DFT results

When polar orthorhombic (Pca21) Hf0.5Zr0.5O2 with Sr on 3.12% of the cation sites and compensating vacancies on 1.56% of the O sites ((001) epitaxial film, +1% biaxial strain, alloy modeled by one Zr16Hf15SrO63 SQS) is calculated with r2SCAN+rVV10, the effective coordination number of Sr is 6.3, the mean bond length of strontium atoms is 2.451 Å, the effective coordination number of Hf is 6.6, the mean bond length of hafnium atoms is 2.135 Å, the effective coordination number of Zr is 6.6 and the mean bond length of zirconium atoms is 2.149 Å. When RP-phase Sr3Ti2O7 co-doped with 1 La at the Sr site and 1 Al at the Ti site per 2 f.u. (lowest arrangement found, stress-free, space group Amm2) is calculated with r2SCAN+rVV10 (remark: not checked against measurements), the effective coordination number of Sr is 10.0, the maximum Sr displacement from the ideal position is 0.05 Å, the avg. bond distance for Ti is 1.943 Å, the min. Ti bond length is 1.888 Å, the effective coordination number of Ti is 5.8 and the maximum Ti displacement from the ideal position is 0.07 Å. When antipolar orthorhombic (Pbca) HfO2 with Sr on 6.25% of the cation sites and compensating vacancies on 3.12% of the O sites, with the dopants filling adjacent cation planes in turn, normal to the polar phase's b axis (supercell of Hf30Sr2O62, σij = 0 for all components) is calculated with r2SCAN+rVV10, the effective coordination number of Sr is 6.9, the mean bond length of strontium atoms is 2.492 Å, the effective coordination number of Hf is 6.5, the mean bond length of hafnium atoms is 2.122 Å, the effective coordination number of O is 3.3 and the mean bond length of oxygen atoms is 2.124 Å. When tetragonal (P42/nmc) Hf0.5Zr0.5O2 with Sr on 6.25% of the cation sites and compensating vacancies on 3.12% of the O sites (clamped to the polar phase's (001) plane at -2% biaxial strain, in its own lowest orientation, one quasi-random Hf15Zr15Sr2O62 cell) is calculated with r2SCAN+rVV10 (remark: the tetragonal cell is distorted, and is tetragonal only on average), the effective coordination number of Sr is 6.9, the mean bond length of strontium atoms is 2.468 Å, the effective coordination number of Hf is 6.6, the mean bond length of hafnium atoms is 2.120 Å, the effective coordination number of Zr is 6.7 and the mean bond length of zirconium atoms is 2.144 Å. We ran r2SCAN+rVV10 on polar orthorhombic (Pca21) ZrO2 with Sr on 6.25% of the cation sites and compensating vacancies on 3.12% of the O sites ((001) epitaxial film, +2% biaxial strain, alloy modeled by one Zr30Sr2O62 SQS) and found that its effective coordination number of Sr is 6.3, its mean bond length of strontium atoms is 2.473 Å, its effective coordination number of Zr is 6.3, its mean bond length of zirconium atoms is 2.148 Å, its effective coordination number of O is 3.2 and its mean bond length of oxygen atoms is 2.152 Å. We ran r2SCAN+rVV10 on (Sr, W) co-doped monoclinic ZrO2 (P21/c) with 3.12% Sr and 3.12% W on the cation sites (0 GPa, Zr30SrWO64 quasirandom supercell, single configuration) and found that its effective coordination number of Sr is 6.8, its mean bond length of strontium atoms is 2.375 Å, its effective coordination number of Zr is 6.7, its mean bond length of zirconium atoms is 2.142 Å, its effective coordination number of W is 6.3 and its mean bond length of tungsten atoms is 1.974 Å. We ran r2SCAN+rVV10 on Sr-doped orthorhombic Pbcn HfO2 with 3.12% of cation sites doped and charge-compensating O vacancies on 1.56% of O sites (in-plane cell vectors of the polar phase's (001) plane scaled by -1% biaxial strain, own orientation of lowest energy, one special quasi-random Hf31SrO63 cell) and found that its effective coordination number of Sr is 6.0, its mean bond length of strontium atoms is 2.452 Å, its effective coordination number of Hf is 5.8, its mean bond length of hafnium atoms is 2.081 Å, its effective coordination number of O is 2.9 and its mean bond length of oxygen atoms is 2.083 Å. We ran r2SCAN+rVV10 on Sr-doped tetragonal (P42/nmc) Hf0.5Zr0.5O2 with Sr on 3.12% of cation sites and compensating vacancies on 1.56% of O sites (0 GPa, Zr16Hf15SrO63 quasirandom supercell, single configuration) (remark: the tetragonal cell is distorted, and is tetragonal only on average; the atoms moved further after the cell was relaxed, which leaves some stress) and found that its effective coordination number of Sr is 7.0, its mean bond length of strontium atoms is 2.471 Å, its effective coordination number of Hf is 6.5, its mean bond length of hafnium atoms is 2.124 Å, its effective coordination number of Zr is 6.6 and its mean bond length of zirconium atoms is 2.146 Å.